DFT results

At the transition-state theory on HSE06-D3(BJ)//r2SCAN+rVV10 level, the reaction Mo(cht)(CO)2* + H2 → MoH(CO)2(cht·H)* on amorphous HfO2 with 6.7 OH per nm², carrying the product of Mo(cht)(CO)3 → Mo(cht)(CO)2* + CO (1.19 nm² cell, gas at 10 Pa) (remark: not checked against measurements; a barrierless path may exist; a lower path may exist; one patch of a glass that a learned potential made; the precursor's own reaction is doubtful; the reference surface relaxed to a lower form; the saddle may be that of another motion; the surface rearranged as it relaxed) shows a log10 of the first-order rate constant for reaction of the adsorbed species, in s⁻¹, at 250 °C of -1.9. According to transition-state theory on rev-vdW-DF2//r2SCAN+rVV10, the reaction Ru(tmm)(CO)3 → Ru(tmm)(CO)2* + CO (Ru(tmm)(CO)3 = tricarbonyl(trimethylenemethane)ruthenium) at a full inhibitor layer of (dimethylamino)dimethyl(3,3,3-trifluoropropyl)silane (bound by SiMe2(C2H4CF3)(NMe2) + H* → SiC5H10F3* + C2H7N; 2.1 per nm²), less one molecule per cell, on a-SiO2 with an OH site density of 4.1 sites/nm² (supercell area 1.45 nm², p_gas = 10 Pa) (remark: not checked against measurements; one patch of a glass that a learned potential made; the slab has a lower form; with estimated vibrations) has a log10 of the first-order rate constant for reaction of the adsorbed species, in s⁻¹, at 250 °C of -5.6. According to transition-state theory on optB88-vdW//r2SCAN+rVV10, the reaction MoCl5 → MoCl4* + Cl* at a full inhibitor layer of phenol (bound by phenol → C6H5O* + ½ H2; 2.7 per nm²) on bare W(110) (1.48 nm² cell, gas at 10 Pa) (remark: not checked against measurements; a higher saddle may lie on the way; the inhibitors move aside, over an unknown barrier; with estimated vibrations) has a log10 of the first-order rate constant for reaction of the adsorbed species, in s⁻¹, at 400 °C of 1.2. According to transition-state theory on optB88-vdW//r2SCAN+rVV10, the reaction Ru(tmm)(CO)3 → Ru(tmm)(CO)2* + CO* (Ru(tmm)(CO)3 = tricarbonyl(trimethylenemethane)ruthenium) at a full inhibitor layer of aniline (bound by aniline → C6H6N* + ½ H2; 5.4 per nm²) on bare copper(111) (supercell area 1.48 nm², p_gas = 10 Pa) (remark: not checked against measurements; a higher saddle may lie on the way; a surface atom is drawn up, over an unknown barrier; an unconfirmed saddle; with estimated vibrations) has a log10 of the first-order rate constant for reaction of the adsorbed species, in s⁻¹, at 250 °C of -6.3, a base-10 logarithm of the reverse rate coefficient in s⁻¹ at 250 °C of 10.0 and a log₁₀ of the forward reaction rate per surface site (s⁻¹) at 250 °C, back reaction ignored of -16.4.